{"compound": "Np2O2BrCl", "space_group": "P4mm, #99", "system": "237Np Mössbauer spectrum", "method": "r2SCAN", "average Mössbauer isomer shift (IS) referenced to NpAl2 [mm/s]": 29}
{"compound": "TlYI4", "space_group": "C2/m", "method": "r²SCAN+rVV10", "effective mass of electrons along the crystallographic b axis [m0]": 0.35, "me* along a [m0]": 1.5}